[PBEsol (partly with r2SCAN force constants) + T-matrix and Boltzmann transport] cubic indium arsenide [F-43m], H(As), q = +2, H relaxed into a vacancy–H_i-like complex, phonon–electron scattering omitted, n_def = 1 × 10^20 cm^-3 (remark: the same calculation in r2SCAN missed its lab check on dopants that give free carriers; the defect's scattering is probably a little low; the host's gap nearly or wholly closes in this functional): mode-averaged phonon-defect scattering rate at 0.5 THz with only the interatomic force constants (IFCs) perturbed = 1.3 ns⁻¹, mode-averaged phonon-defect scattering rate at 1 THz with only the interatomic force constants (IFCs) perturbed = 100 ns⁻¹, mode-averaged phonon-defect scattering rate at 1.5 THz with only the interatomic force constants (IFCs) perturbed = 80 ns⁻¹, mode-averaged phonon-defect scattering rate at 2 THz with only the interatomic force constants (IFCs) perturbed = 85 ns⁻¹
[r2SCAN] diamond cubic silicon [Fd-3m], C(Si)-V(Si) complex, overall spin moment 1 μB when the defect charge is -1, 0 μB when it is -2 (remark: the spin is unsure; one charge would lose its carrier to a band; such barriers missed their lab check, and real ones can be far lower): classical barrier to electron trapping by the defect in charge state -1, from configuration-coordinate curves = 0.09 eV, Marcus barrier for electron capture in charge state -1 = 0.06 eV
[PBEsol on HSE06 geometries] SiO2/4H-SiC stack with (0001) and (000-1) interfaces (model 2), model's 7 C atoms bonded to three Si and one H in the 4H-SiC in a stack (remark: atoms' shifts narrowly missed their lab check; one small model of the interface): mean initial-state C 1s binding-energy shift (relative to the mean line inside the 4H-SiC) = -0.08 eV, lowest initial-state C 1s binding-energy shift (relative to the mean line inside the 4H-SiC) = -0.22 eV, highest initial-state C 1s binding-energy shift (relative to the mean line inside the 4H-SiC) = 0.50 eV
[r2SCAN+rVV10//rev-vdW-DF2] the reaction Rh(acac)3* → Rh(CH3C(O)CHC(CH2)O)(acac)2* + H* on Rh(111) precovered with 5.1 O per nm², 1.57 nm² cell, acac: acetylacetonate (remark: the same calculation in rev-vdW-DF2 missed its lab check on clean surfaces' barriers; any barrier to entering the layer is left out; the slab's lower magnetic state isn't used): E_TS − E(gas-phase reactant) = -2.28 eV
[r2SCAN] amorphous oxide with a metal composition of In:Ga:Zn = 3:2:1, O atom (bonded to 1 In, 1 Ga and 1 Zn; 3.47 Å from the defect) at an O vacancy holding two H (charge +2; as one H on metal and a hydroxyl; the missing O was bonded to 2 In and 1 Zn; nearest metals In at 1.9 Å, Zn at 2.3 Å, In at 2.6 Å, Ga at 2.9 Å and Ga at 3.3 Å) (remark: such values missed their lab check; a learned potential made the glass): electric quadrupole coupling constant C_Q of the O-17 nucleus = 3.32 MHz, EFG asymmetry parameter η = 0.45
[optB86b-vdW] a 6-layer stack of WS2 in AbA BcB AbA BcB AbA BcB stacking, sites lettered from the bottom, anions in capitals (remark: not checked against measurements): cell parameter a (kept at the isolated-layer value) = 3.168 Å, interlayer binding energy per interface = 25.13 meV/Å², out-of-plane potential difference (top minus bottom, in vacuum) = -57.4 mV, out-of-plane 2D polarization (positive upward) = -0.508 pC/m
[r2SCAN-D4//ωB97X-D3(BJ)] bimolecular gas-phase exchange GeH4 + SiH3N(CH3)2 → GeH3N(CH3)2 + SiH4 (remark: not checked against measurements): 298 K reaction enthalpy = 45.7 kJ mol⁻¹
[RPBE + harmonic transition-state theory on rescaled r2SCAN geometries and vibrations] Ru2Al3 [I4/mmm], O migration by the interstitial mechanism, in the fastest direction, within the (001) plane, under 1 bar each of H2O and H2, as if the solution stayed dilute and no compound formed (remark: not checked against measurements): base-10 logarithm of the permeability in atoms per meter per second at 100 °C = -4.5, base-10 logarithm of the permeability in atoms per meter per second at 400 °C = 6.6, base-10 logarithm of the permeability in atoms per meter per second at 800 °C = 11.9
[HSE06 on r2SCAN geometries] amorphous oxide with a metal composition of In:Ga:Zn = 1:4:1, H atom (neighbours Ga at 1.87 Å (which has 4 O); nearest O at 2.55 and 2.75 Å; H at 0.908 Å) at an O vacancy holding two H (charge +1; as H2; the missing O was bonded to 1 In and 2 Ga; nearest metals Ga at 2.1 Å, In at 2.5 Å, Ga at 2.6 Å, Ga at 2.9 Å and Ga at 3.4 Å) (remark: not checked against measurements; a learned potential made the glass; this form is never the stable one in HSE06): ¹H a_iso = 270 MHz, smallest-magnitude principal value of the ¹H hyperfine tensor = 258 MHz, ¹H HFCC (intermediate-magnitude principal component) = 260 MHz, ¹H hyperfine coupling tensor principal component (largest in magnitude) = 292 MHz
[r2SCAN on r2SCAN+rVV10 geometries] 10-cation-layer rutile (P42/mnm) TiO2(001) slab in vacuum, 2×2 slab, coverage of 4 HCl per 84 Å² on each face (remark: not checked against measurements): surface formation energy (mean of both faces, relative to the crystal and free HCl at 0 K) = 0.19 J m-2, total-energy change on adsorption per HCl added to the pristine slab (negative if stabilizing) = -1.631 eV
[LDA] wurtzite GaN with Y on 33.3% of the cation sites, (0001) film at -2% biaxial strain, one quasi-random Ga32Y16N48 cell (remark: not checked against measurements): electromechanical coupling coefficient k_t² = 5.9 %
[optB88-vdW//rev-vdW-DF2] the reaction Me-amd* + NH3* → HMe-amd* + NH2* on Cu(111), HMe-amd: N,N'-dimethylacetamidine, Me-amd: N,N'-dimethylacetamidinate (remark: the same calculation in rev-vdW-DF2 missed its lab check): ΔE‡ from the separately adsorbed reactants = 0.73 eV
[B2GP-PLYP-D3(BJ)//ωB97X-D3(BJ)] Rh⁻ formation via the gas-phase ion-pair process Rh(PH3) + e → Rh⁻ + PH3⁺ + e (remark: not checked against measurements; an atom's spin-orbit lowering may be too small): thermodynamic energy threshold E_thr at 0 K = 10.72 eV
[r2SCAN-D4//rev-vdW-DF2] solid Ti(C6H6NO)2(OiPr)2 (C6H6NO has SMILES [O-]Cc1ccccn1), crystalline molecular solid, P21/c symmetry, primitive-cell Z = 4 (remark: the same calculation in rev-vdW-DF2 missed its lab check on differences between like compounds): energy of sublimation in the static-lattice approximation = 148.1 kJ mol⁻¹, subl. enthalpy (298 K, ΔE_static − 2RT approximation) = 143.2 kJ mol⁻¹, D4 dispersion correction to the static sublimation energy = 80.3 kJ mol⁻¹
[HSE06] m-hafnium oxide, Au(Hf), charge 0, spin 1/2, about C1 symmetry, nucleus: O with 3 Hf at 2.06 to 2.16 Å and 1 O at 2.36 Å, 2.36 Å from the atom with the most spin (remark: this charge is never the stable one): ¹⁷O A-tensor eigenvalue of smallest magnitude = -5.23 MHz, oxygen-17 hyperfine interaction tensor eigenvalue with the middle absolute value = -5.95 MHz, oxygen-17 hyperfine interaction tensor eigenvalue farthest from zero = -95.6 MHz, core-polarization contribution to the ¹⁷O isotropic hyperfine coupling constant = 25.4 MHz
[optB88-vdW//rev-vdW-DF2] the reaction chain-C6* → CCCCC* + C* on Mo(110), chain-C6: a chain of bare carbon atoms (remark: the same calculation in rev-vdW-DF2 missed its lab check): activation energy from the adsorbed reactant = 1.52 eV
[HSE06-D3(BJ)//r2SCAN+rVV10] amorphous-phase InGaZnO4 with a clean, unfunctionalized surface, etch step COF2(g) → COF (on 1 Ga and 1 O) + F (on 2 Zn) (COF2 breaking its C-F bond), periodic slab with a lateral area of 1.16 nm² (remark: one patch of a glass that a learned potential made; the saddle covers only a later part of the step): calculated energy gap E_g of the thin slab with its surface states at the transition state = 3.04 eV
[HSE06] alpha-gallium nitride, Al(Ga)-N(i) complex, charge +2, spin 1/2, about C1 symmetry, nucleus: Ga with 4 N at 1.89 to 2.06 Å, 2.84 Å from the atom with the most spin (remark: the isotropic part lacks core polarization): isotropic hf interaction constant a of ⁶⁹Ga = 64.3 MHz, Ga-69 dipolar hyperfine constant A_dip (A∥ = A_iso + 2A_dip) = 23.9 MHz
[r2SCAN+rVV10] otherwise H-covered Ge(001)-2×1 at ε∥ = −3.0%, reaction B2H6(g) → BH3* + BH3(g) (dissociative adsorption) at the two atoms of one dimer (bare Ge and bare Ge), 2.41 nm² slab cell: ZPE contribution to the adsorption energy of the precursor state before reaction = 0.02 eV, zero-point vibrational energy (ZPVE) correction to the reaction energy between separated reactants and separated products = -0.19 eV
[RPBE ΔSCF on r2SCAN+rVV10 geometries] Ru(0001)-(2×2) with 0.25 ML of O in hcp sites, Ru atom (in C14H17Ru; bonded to 10 C) of the adsorbed product of the step Ru(EtCp)2 → C14H17Ru* + H* (Ru(EtCp)2 dissociates at a C-H bond of an ethyl's CH3), θ = 0.99 nm⁻² (remark: not checked against measurements; the product may have lower forms; less sure for a transition metal in a compound): core-level Ru 3d5/2 binding-energy shift (relative to Ru bonded to 10 C in gaseous Ru(EtCp)2, after adding the adsorbate-free surface's work function) = -0.23 eV
[PBEsol] clean β-Si3N4(0001) slab, band of the rock of CH3 bonded to C (mixed with the rock of CH3 bonded to N; rock of CH2 bonded to C and N; the 2nd highest in wavenumber of 4 such; 3 modes per cell) at the reacting site after the step Hf(NEtMe)4 → Hf(NEtMe)3* + NEtMe*, lateral cell size 1.5 nm² (remark: not checked against measurements; the product may have lower forms): IR intensity per cell with the field normal to the surface = 1.9 km/mol
[r2SCAN] bixbyite indium oxide, Tc(In), global-minimum configuration found for each charge state (remark: not checked against measurements): relaxation volume ΔV_rel of the +1 charge state, Fermi energy at the valence band edge = -4.5 Å^3, charge-state +1 relaxation volume, Fermi level pinned to the conduction band edge = 0.9 Å^3
[ωB97X-D3(BJ)] gaseous NiH(acac)⁺, doublet, cation of: (acetylacetonato)hydridonickel: ZPVE = 3.282 eV
[a collision-limit estimate on CCSD(T)//PBE0-D3(BJ)] gas-phase reaction InCl3(OMe2) → InCl3 + Me2O (remark: not checked against measurements): log10 of the upper limit to the high-pressure-limit rate constant (s⁻¹) at 200 °C = 6.4, log10 of the upper limit to the high-pressure-limit rate constant (s⁻¹) at 300 °C = 8.3, log10 of the upper limit to the high-pressure-limit rate constant (s⁻¹) at 400 °C = 9.7
[RPBE + defect scattering theory] Al3Nb [I4/mmm], Si on Al's site, the 2b Al site, D022 structure (remark: not checked against measurements; only the initial slope, as a whole at.% may add far less; may not be converged with the cell's size): Δρ_0,avg/c in the dilute limit = 13.2 μΩ cm per at.%
[ωB97M-V//ωB97X-D3(BJ)] gas-phase reaction Al(CH3CH(CH3)O)(CH3)2 + Si(OH)(NH2)3 → Al(OSi(NH2)3)(CH3)2 + CH3CH(CH3)OH, second reactant: a molecular model of a silanol on nitride; surface modeled: silicon nitride (remark: not checked against measurements; the new group bends back onto the metal, which a surface may not allow): 298 K reaction enthalpy = -60.9 kJ mol⁻¹, ΔG of reaction at 100 °C and 1 bar = -50.2 kJ mol⁻¹, ΔG of reaction at 200 °C and 1 bar = -47.9 kJ mol⁻¹, ΔG of reaction at 300 °C and 1 bar = -45.6 kJ mol⁻¹, ΔG of reaction at 400 °C and 1 bar = -43.4 kJ mol⁻¹
[PBE0-D3(BJ)] gaseous SnF4(AsH3): shortest center-to-ligand Sn-F distance = 1.890 Å, longest Sn–F distance from central atom to ligand = 1.906 Å, d(Sn-As), centre to ligand = 2.819 Å, central Sn atomic charge from intrinsic atomic orbitals = 2.06 e, QTAIM charge on the central Sn = 2.63 e
[rev-vdW-DF2 with HSE06 band edges] B-tantalum pentoxide [C2/c], Gd(Ta), chemical potentials referenced to the elemental phases (remark: the guest's 4f shell is frozen; not checked against measurements): formation energy ΔE_f with the Fermi level at the center of the bandgap = 1.59 eV, favored charge state for the Fermi level at the gap center = -2 e
[r2SCAN] amorphous ternary oxide containing indium and gallium in a mole ratio of 1 to 5, Ga atom (neighbours O at 1.84, 1.86, 1.87 and 1.88 Å; nearest metal Ga at 3.09 Å; 3.85 Å from the defect) at an O vacancy (charge +1; the missing O was bonded to 3 Ga; nearest metals Ga at 1.7 Å, Ga at 2.7 Å, Ga at 2.7 Å, Ga at 3.2 Å and Ga at 3.3 Å) (remark: a learned potential made the glass; this form is never the stable one in HSE06): atomic s spin population ρ_s in the PAW sphere = 0.002 electrons, p-projected spin density integrated over the atomic PAW sphere = 0.001 electrons, l = 2 spin population in the atom's PAW augmentation sphere = 0.000 electrons
[r2SCAN+rVV10] bare Pt(111) surface, reaction HfCp2Cl2 → Hf(C5H5)2Cl* + Cl* (HfCp2Cl2 = dichlorobis(cyclopentadienyl)hafnium), lateral cell area: 1.07 nm² (remark: this method missed its lab check on barriers; its electronic state is in doubt; the saddle covers only part of the step; the saddle may be that of another motion): ΔE_TS (vs. separated reactants) = -1.40 eV
[r2SCAN+rVV10] hydrogen-passivated silicon (001) surface with 2×1 periodicity, reaction SiH3(g) + H* → SiH4(g) (abstraction by a radical) at a surface Ge atom next to Si, 2.36 nm² slab cell (remark: this method missed its lab check on barriers; no saddle was found): energy barrier measured from the start of the path = 0.00 eV, overall barrier height, largest energy difference between any state and a later, higher one, counting desorption = 0.22 eV
[B2GP-PLYP-D3(BJ)//ωB97X-D3(BJ)] the gas-phase ion-pair formation e⁻ + CH4 → CH3⁺ + H⁻ + e⁻ (remark: not checked against measurements): thermodynamic energy threshold E_thr at 0 K = 13.63 eV